First-principles data

[optB88-vdW//rev-vdW-DF2] the reaction Hf(NH)Br4* → HfBr4* + NH* on Hf/N-terminated HfN(100) (remark: the same calculation in rev-vdW-DF2 missed its lab check; the saddle has no imaginary mode on a rigid slab; the barrier may be too low, as DFT didn't follow the whole path): forward barrier E_a,fwd, referenced to the adsorbed reactant = 1.97 eV
[r2SCAN-D4/SMD//B3LYP-D4 with 12 explicit outer waters] formation of [Mo(C4H4O6)(H2O)3]⁺ from [Mo(H2O)6]³⁺ and C4H4O6²⁻ in aqueous solution with release of 3 H2O, ligand, in any protonation state: L-tartrate (remark: the same calculation in ωB97M-V/SMD missed its lab check; the method's mean absolute error on like measurements is 2.9 log units): base-10 logarithm of the binding constant K at 25 °C = 9.9